DFT results

1. NbHfCN in R3m, No. 160, (11-20)-oriented surface, d$_{slab}$ = 4.7 Å: LDA E$_{vac}$ − E$_F$ 4.0 eV
2. NiFeAs$_4$ in R-3m, No. 166, (11-20)-oriented surface, d$_{slab}$ = 8.2 Å: rSCAN (remark: doubtful) E$_{vac}$ − E$_F$ 4.9 eV
3. In$_2$Cd in C2/m, No. 12, (001)-oriented surface, d$_{slab}$ = 7.6 Å: PBE E$_{vac}$ − E$_F$ 4.0 eV
4. NiCoSi$_4$ in Pmmn, No. 59, (100)-oriented surface, d$_{slab}$ = 5.7 Å: PBEsol E$_{vac}$ − E$_F$ 5.0 eV
5. ZrWC2, (11-20) film, about 9 Å thick (on the ordered crystal's own axes): PW91 E$_{vac}$ − E$_F$ 3.8 eV
6. Sn$_4$Ni$_3$ in C2/m, No. 12, (001)-oriented surface, d$_{slab}$ = 10.0 Å: LDA E$_{vac}$ − E$_F$ 4.3 eV
7. Ag, (110)-oriented surface, d$_{slab}$ = 5.7 Å: rev-vdW-DF2 E$_{vac}$ − E$_F$ 4.4 eV; vs observed: work function 4.52 eV (single crystal, (110) face, photoelectric)
8. WVN$_2$ in Imm2, No. 44, (100)-oriented surface, d$_{slab}$ = 8.5 Å: r2SCAN E$_{vac}$ − E$_F$ 4.6 eV
9. PdPtGeSi in Pmn2$_1$, No. 31, (100)-oriented surface, d$_{slab}$ = 8.9 Å: PBEsol E$_{vac}$ − E$_F$ 4.8 eV
10. FeCo, thin film exposing the (001) face, thickness ≈ 8 Å, indexed as {110} in the underlying cubic cell: PBEsol E$_{vac}$ − E$_F$ 4.9 eV
11. ordered Cd$_{0.5}$Zn$_{0.5}$O in Pmn2$_1$, No. 31, (010)-oriented surface, d$_{slab}$ = 18.3 Å: PBE E$_{vac}$ − E$_F$ 5.5 eV
12. ordered Zr$_{0.5}$Ti$_{0.5}$Si$_2$ in Amm2, No. 38, (010)-oriented surface, d$_{slab}$ = 7.2 Å: PBE E$_{vac}$ − E$_F$ 4.4 eV